Simulation summary

compound & symmetry & case & measured & theory & remark & result \\
\hline
SiSn & R3m & -1% biaxial strain in the (0001) plane & - & GFN1-xTB (tight binding) & - & ΔE vs. the undeformed cell 1.614 meV per atom; ⟨σ_∥⟩ (tension positive) -0.928 GPa \\
monoclinic CaSnZn2O4 & C2/m & - & - & SevenNet-l3i5 (machine-learned potential) & - & heat of formation -1.5 eV per atom \\
monoclinic TaW3Si8 & C2/m & +3% [100] uniaxial strain & - & DFT (LDA) & - & DOS within ~0.4 eV of E_F 0.227 states/eV per atom \\
tetragonal LiCuIn2Se4 & I-4 & ε_biax = -3.6% in the (001) plane, all other strains zero & - & DFT (PBE) & - & ΔE vs. the undeformed cell 20.02 meV per atom; ⟨σ_∥⟩ (tension positive) -3.699 GPa \\
orthorhombic InGaPSb & Pmm2 & - & - & DFT (PBEsol) & - & heat of formation -0.1 eV per atom \\
orthorhombic GaAlTe3 & Imma & - & - & DFT (PBEsol) & - & DOS within ~0.2 eV of E_F 0.291 states/eV per atom \\
rhombohedral Al2PAs & R3m & in the unit cell of Ga2PAs & - & DFT (PBE) & - & C33 147.0 GPa; C44 39.16 GPa; isotropic Poisson ratio (VRH) 0.243; speed of sound (longitudinal, polycrystalline) 6.633 km s⁻¹; isotropic aggregate V_S 3.866 km s⁻¹; elastic Debye temperature θ_D 452.6 K \\
CuI2 & P4/mmm & - & - & GFN1-xTB (tight binding) & - & DOS within ~0.2 eV of E_F 0.470 states/eV per atom; Fermi-surface average of v_F 6.782 10⁵ m/s; C11 134.0 GPa; C12 44.74 GPa; C13 0.87 GPa; C33 18.14 GPa \\
tetragonal Pb2ZrSnO6 & P4/mmm & - & - & DFT (LDA) & - & lattice constant a 4.093 Å; lattice parameter c 8.102 Å; density 8.813 g/cc; mean nearest-neighbor separation 2.194 Å; shortest interatomic distance involving Pb 2.858 Å \\
monoclinic GaAl6SbAs6 & Cm & - & - & DFT (PBEsol) & doubtful & conduction-band effective mass 0.31 m_e \\
1T-PtS2 & - & - & band gap = 0.95 eV (layer-type structure) & rev-vdW-DF2 & - & theoretical E_gap 0.2 eV \\
triclinic HfSi2GeO8 & P-1 & - & - & DFT (r2SCAN) & - & heat of formation -2.8 eV per atom \\
hexagonal RbGe2AsBr2 & P-6m2 & - & - & DFT (PBEsol) & without LO-TO splitting & highest Γ-point phonon frequency 202 1/cm \\
tetragonal FeAg & P4/mmm & in the unit cell of FePt & - & DFT (PBEsol) & - & magnetization M 1.4 μB per atom \\
tetragonal WNb3 & P4/mmm & - & - & PET-OMat-S (machine-learned potential) & - & volume 18 Å3/atom \\
trigonal LaTiSc2O6 & P-3m1 & - & - & SevenNet-0 (machine-learned potential) & - & volume 14 Å3/atom \\
RhMn & Pm-3m & - & RhMn (tetragonal CuAu (L1_0) type, P4/mmm): ordered moment = 2.3 μB (for Mn, 77 K, neutron diffraction) & DFT (PBEsol) & - & C44 123.6 GPa; maximum spin magnetic moment on a single atom 3.391 Bohr magnetons; isotropic Poisson ratio (VRH) 0.300; speed of sound (longitudinal, polycrystalline) 5.831 km s⁻¹; isotropic aggregate V_S 3.115 km s⁻¹; elastic Debye temperature θ_D 436.7 K \\
IrPdGe2 & P21 & - & - & WC & - & DOS within ~0.2 eV of E_F 0.578 states/eV per atom \\
trigonal MgPbSSe & P3m1 & in the unit cell of MgCdSSe & - & GW (G₀W₀@PBE) & - & theoretical minimum direct energy gap 1.987 eV \\
monoclinic Ni4GeSi3 & P21 & - & - & GFN1-xTB (tight binding) & doubtful: it relaxed to a cell whose proportions differ from the given one's by over 8% & bulk modulus K 89 GPa \\
monoclinic Pb3Ge5 & Cm & in the unit cell of Sn3Ge5 & - & DFT (r2SCAN) & - & total density of states (TDOS) at E_F 0.140 states/eV per atom \\
cubic HfSn3Se8 & Pm-3m & - & - & DFT (PBEsol) & - & volume 25 Å3/atom \\
orthorhombic CsScSeTe & Pmm2 & - & - & DFT (PBEsol) & - & heat of formation -1.2 eV per atom \\
columbite TiO2 & - & -1% [010] uniaxial strain & - & DFT (PBE) & - & maximum distance from Ti to its first-shell neighbors 2.112 Å; average transverse strain 0.292 % \\